Computed values

We ran vdW-DF3-opt2 on La4Ni3Sb8 [P-4m2] and found that its DOS near EF (about ±0.4 eV) is 0.571 states/eV per atom.
We ran r2SCAN meta-GGA on Pt2LaSrP2 [P63/mmc] and found that its DOS near EF (about ±0.4 eV) is 0.307 states/eV per atom.
We ran HSE06 hybrid DFT on a neutral Ru antisite on the Ti site (next to 1 Al, 8 Ru and 5 Ti) in Al3Ru8Ti5 [P2/m] (periodic cell with 32 atoms) and found that its DOS near EF (about ±0.4 eV) is 0.357 states/eV per atom.
When As at the Sb position (site 2 of 3) in PdRh3Ba2Sb4 [C222] (substituted fraction x = 1/12) is calculated with SG4, the DOS near EF (about ±0.4 eV) is 0.663 states/eV per atom.
When a neutral In monovacancy in In3Rh2Ti3 [P-62m] (periodic cell with 24 atoms) is calculated with GGA-PBEsol, the DOS near EF (about ±0.4 eV) is 0.787 states/eV per atom.
We ran GGA-PBEsol on a neutral Ca monovacancy (13-fold site) in AgPd2Ca3 [P4/mmm] (periodic cell with 24 atoms) and found that its DOS near EF (about ±0.4 eV) is 0.392 states/eV per atom.
We ran rev-vdW-DF2 on I at the Se position in MoNbS3Se [P1] (substituted fraction x = 1/6) and found that its DOS near EF (about ±0.4 eV) is 0.489 states/eV per atom.
When BiAg3Se4 [P-43m] is calculated with N12, the DOS near EF (about ±0.4 eV) is 0.641 states/eV per atom.
We ran GGA-PBEsol on a neutral C monovacancy (site 3 of 3) in Ti8C4O3 [C2/m] (periodic cell with 30 atoms) and found that its DOS near EF (about ±0.4 eV) is 0.464 states/eV per atom.
When Rh2CaGeP [I4mm] is calculated with vdW-DF-cx, the DOS near EF (about ±0.4 eV) is 0.505 states/eV per atom.
We ran GGA-PBEsol on a neutral Pd antisite on the Pt site (4-fold site) in PdPt3Ca2Ge4 [P-4m2] (periodic cell with 30 atoms) (remark: doubtful: it relaxed to a cell whose proportions differ from the given one's by over 8%) and found that its DOS near EF (about ±0.4 eV) is 0.455 states/eV per atom.
When a neutral Au monovacancy (5-fold site) in Ga4AgAu3Sr2 [P-4m2] (periodic cell with 30 atoms) is calculated with r2SCAN meta-GGA, the DOS near EF (about ±0.4 eV) is 0.434 states/eV per atom.
When MoPd12 [Im-3] is calculated with HSE06 hybrid DFT, the DOS near EF (about ±0.4 eV) is 0.747 states/eV per atom.
When TaZrSr2O6 [P-1] is calculated with r2SCAN meta-GGA, the DOS near EF (about ±0.4 eV) is 0.228 states/eV per atom.
When a neutral Ti-on-Zn antisite in MgTiZn2 [P4/mmm] (32-atom cell) is calculated with GGA-PBEsol, the DOS near EF (about ±0.4 eV) is 0.682 states/eV per atom.
When ZnY6Se5 [C2/m] is calculated with DFT-LDA, the DOS near EF (about ±0.4 eV) is 0.400 states/eV per atom.